MACE-MPA-0+D3(BJ) (machine-learned potential) run on AsGa2In2Sb3 (Pm), 2 + 2 superlattice finished: bulk modulus = 50 GPa
optB88-vdW run on SnBiSbTe4, sheet, two layers, parallel, Te over a deeper Te (remark: doubtful) finished: electron affinity = 4.72 eV
PET-OMat-S (machine-learned potential) run on AlCu2InNi2 (P3m1), 2 + 2 superlattice finished: volume = 13.9 Å³ per atom
CHGNet 0.3.0+D3(BJ) (machine-learned potential) run on MoSTe, sheet, two layers, parallel, Te over Mo finished: binding energy of the two layers = 0.658 J/m²
GGA-PBEsol run on AlGaP2 (P-4m2), 3 + 3 superlattice finished: volume = 20.3 Å³ per atom
GGA-PBEsol run on CGe, ultrathin sheet, two layers, turned 180°, C over a hollow finished: calculated smallest direct gap = 1.091 eV
PET-MAD-S 1.6 (machine-learned potential) run on AlAs4GaIn2 (P-4m2) finished: volume = 25.5 Å³ per atom
HSE06@PBE run on Br2Cs2GeI4Sn (Pmmm), 1 + 1 superlattice finished: calculated band gap = 1.45 eV
revTPSS run on PPb (P-3m1) (remark: doubtful: it includes the strain energy of another functional's geometry) finished: energy of formation = 0.16 eV per atom
PBE+D3(BJ) run on SbScSeTe2, ultrathin sheet, two layers, parallel, Te over Te (remark: doubtful) finished: work function = 5.65 eV
LDA run on Br2TiZr, ultrathin sheet (remark: doubtful: it includes the strain energy of another functional's geometry) finished: energy of formation = -1.10 eV per atom
PBE+D3(BJ) run on STeW, ultrathin sheet, two layers, turned 180°, S over W finished: lattice constant a = 3.319 Å, mean distance to the nearest neighbour = 2.523 Å, height between the outermost atoms = 9.878 Å, spacing of the two layers' centres = 6.469 Å
MACE-MPA-0 (machine-learned potential) run on Co3V (I4/mmm) finished: energy of formation = -0.13 eV per atom
PBE+D3(BJ) run on AsCd2I, ultrathin sheet, two layers, turned 180°, I over As finished: lattice constant a = 4.499 Å, mean distance to the nearest neighbour = 2.690 Å, height between the outermost atoms = 12.03 Å, spacing of the two layers' centres = 7.891 Å
LAK run on InK2O2Se2Tl (Pmm2), 1 + 1 superlattice finished: calculated band gap = 0.00 eV
PBE+D3(BJ) run on InS, ultrathin sheet, two layers, parallel, S over S finished: ionization potential = 6.19 eV
GGA-PBEsol run on PdPtSi2 (P21/m), 1 + 1 superlattice finished: density = 10.08 g/cm³, mean distance to the nearest neighbour = 2.425 Å, lattice constant a = 5.544 Å, lattice constant b = 3.555 Å, lattice constant c = 5.978 Å, β of the conventional cell = 90.12 °
PET-OMat-S (machine-learned potential) run on WFe2Al (Fm-3m) finished: energy of formation = -0.22 eV per atom
GGA-PBE run on S2SeTeZn4 (P-4m2), 1 + 1 superlattice finished: volume = 23.2 Å³ per atom
PET-OMAD-S (machine-learned potential) run on Mo6NbW (Pmmm), 1 + 1 superlattice finished: volume = 15.6 Å³ per atom
PET-OMat-S (machine-learned potential) run on TmFe2Ge2 (I4/mmm) (remark: doubtful: it relaxed to a cell whose proportions differ from the given one's by over 8%) finished: volume = 15.8 Å³ per atom
PET-OMAD-S+D3(BJ) (machine-learned potential) run on Bi2S3, sheet finished: energy of formation = -0.42 eV per atom
revPBE run on SSeW (P-3m1), 2 + 2 superlattice finished: mean electron mass = 0.51 electron masses
r²SCAN run on AsGa4N2P (Pm) finished: density of states within about 0.4 eV of the Fermi level = 0.088 states/eV per atom